| Formula | System | Method | Remark | Segregation energy relative to a substitutional site in bulk Al (negative = favorable segregation) [eV] |
|---|---|---|---|---|
| Pb segregated at the Σ7 (321)[-111] symmetric tilt grain boundary in fcc Al | most open Al substitutional site, solute coverage 1/1.19 nm⁻² | r²SCAN | this method missed its lab check | -1.17 |